Ac2CdOsO8 (space group P-1, triclinic); r2SCAN; electron mass (at 4° from the normal to the bc plane) 0.68 m_e; electron mass (at 8° from [011]) 2.3 m_e; electron mass (at 10° from [01−1]) 6.7 m_e
SrPa2S6 (space group P-31m, trigonal); r2SCAN+rVV10; electron mass (in the ab plane) 7.5 m_e; electron mass (along c) 15 m_e
Ba3CaGe2O8 (space group P-3m1); r2SCAN; electron mass (in the ab plane) 0.42 m_e; electron mass (along c) 0.43 m_e
La3N2Cl3 (space group Cmcm, orthorhombic); r2SCAN+rVV10; electron mass (along a) 0.56 m_e; electron mass (along b) 1.5 m_e; electron mass (along c) 2.5 m_e
Sr(VO)2(AsO4)2 (space group P2_12_12_1, orthorhombic); r2SCAN+U; electron mass (along a) 1.0 m_e
In2IrO6 (space group Pnnm, orthorhombic); r2SCAN; electron mass (along c) 2.1 m_e; electron mass (along b) 2.8 m_e; electron mass (along a) 4.7 m_e
CsInTe2 (space group C2/c, monoclinic); r2SCAN+rVV10; electron mass (at 5° from c) 0.45 m_e; electron mass (across that direction) 0.22 m_e
RbIn2TiI6 (space group P1, triclinic); r2SCAN+U+rVV10; electron mass (at 16° from a) 5.8 m_e; electron mass (at 11° from [01−1]) 7.9 m_e; electron mass (at 13° from [111]) 17 m_e
AgZnNi2F8 (space group C2/m, monoclinic); r2SCAN+U; electron mass (along b) 1.1 m_e; electron mass (along a) 10 m_e
Zr9VO20 (space group P1, triclinic); r2SCAN+U; electron mass (at 5° from c) 15 m_e; electron mass (at 12° from the normal to the ac plane) 19 m_e
LaAcNb2O8 (space group I-4, tetragonal); r2SCAN; electron mass (in the ab plane) 3.1 m_e; electron mass (along c) 9.0 m_e
Pb3Bi2Te2Se4 (space group R-3m); r2SCAN+rVV10; electron mass (in the ab plane) 0.13 m_e; electron mass (along c) 0.30 m_e
Rb2UBr2Cl4 (space group C2/m, monoclinic); r2SCAN+U; electron mass (along b) 5.9 m_e; electron mass (at 8° from c) 37 m_e
Ba3Zr2O7 (space group I4/mmm); r2SCAN; electron mass (in the ab plane) 0.38 m_e
Ba4ZrO6 (space group R-3c); r2SCAN; electron mass (in the ab plane) 5.1 m_e; electron mass (along c) 7.4 m_e
Cs3In2F9 (space group P-3m1, trigonal); r2SCAN; electron mass (in the ab plane) 0.52 m_e; electron mass (along c) 1.1 m_e
K6CoSe4 (space group P6_3mc, hexagonal); r2SCAN+rVV10; electron mass (in the ab plane) 5.2 m_e; electron mass (along c) 1.9 m_e
Na4Y3USe8 (space group R-3m, rhombohedral); r2SCAN+rVV10; electron mass (in the ab plane) 0.50 m_e; electron mass (along c) 0.74 m_e
BaSr(CN2)Br2 (space group Cm, monoclinic); r2SCAN; electron mass (along b) 0.38 m_e; electron mass (at 23° from [101]) 0.45 m_e; electron mass (at 7° from [10−1]) 0.59 m_e
K4AcPu3O12 (space group I4/mmm, tetragonal); r2SCAN; electron mass (in the ab plane) 4.7 m_e
Sr4N2HBr (space group R-3m, rhombohedral); r2SCAN; electron mass (in the ab plane) 0.75 m_e; electron mass (along c) 1.2 m_e
Rb2Na2TeS (space group P4mm, tetragonal); r2SCAN+rVV10; electron mass (in the ab plane) 0.30 m_e; electron mass (along c) 0.26 m_e
RbTlB2Br8 (space group R-3, rhombohedral); r2SCAN+rVV10; electron mass (in the ab plane) 1.3 m_e; electron mass (along c) 3.2 m_e
Rb2LiCrO4 (space group Fddd, orthorhombic); r2SCAN+U; electron mass (along b) 9.9 m_e; electron mass (along a) 15 m_e; electron mass (along c) 48 m_e